DFT results

| compound | symmetry | system | method | remark | result | lab value |
|---|---|---|---|---|---|---|
| anatase-type ZrO₂ | I4₁/amd, #141 | biaxially strained by +2.4% in the (110) plane | DFT-r2SCAN | without LO-TO splitting | highest Γ-point phonon frequency 623 cm^-1 | unstrained ZrO2 (monoclinic, P21/c): highest zone-centre phonon 757 cm⁻¹ (highest Raman-active mode, Raman spectroscopy) |
| NbNi2 | Immm | - | DFT-r2SCAN | - | mean atomic volume 12.8 Å³ per atom | - |
| tetragonal Ru₂MoHf₃ | P4/mmm, #123 | - | DFT-HSE06 | - | lowest optical phonon frequency at Γ (imaginary shown as negative) 78.69 cm^-1 | - |
| tetragonal Fr₂PI₄Br | I4mm, #107 | - | DFT-r2SCAN | - | mean atomic volume 49.0 Å³ per atom | - |
| Y4MoAl3 | I4/mmm | - | DFT-PBEsol | - | C33 106.4 GPa; C44 56.33 GPa; νH 0.277; longitudinal sound velocity vl (polycrystalline) 5.106 km/s; polycrystalline shear wave velocity 2.835 km/s; Debye temperature derived from elastic moduli 333.8 K | - |
| rutile SnO2 | P42/mnm | -1.2% biaxial strain in the (100) plane | rigid-ion Morse (force field) | - | lowest optical phonon frequency at Γ (imaginary shown as negative) 168.1 cm^-1 | - |
| orthorhombic AuAsS | Pnma, #62 | - | DFT-PBEsol | without LO-TO splitting | highest Γ-point phonon frequency 349 cm^-1 | - |
| La2YC3O9F3 | Amm2 | - | DFT-r2SCAN | doubtful: the cell and its end members may not have kept one structure | LaCO₃F–YCO₃F mixing energy (P6̄2m endmembers as reference) 7.226 meV atom⁻¹ | - |
| monoclinic Pb₅SeTe₄ | C2/m, #12 | - | DFT-PBEsol | - | mean atomic volume 32.3 Å³ per atom | - |
| HfSn2Se6 | R-3 | - | rVV10 | - | mean atomic volume 26.9 Å³ per atom | - |
| cubic Pt₃AgMg₄Sb₄ | P4̄3m, #215 | - | DFT-PBEsol | - | B0 90 GPa | - |
| rhombohedral BiAlO3 | R3c | - | DFT-HSE06 | - | theoretical band gap Eg 4.09 eV | - |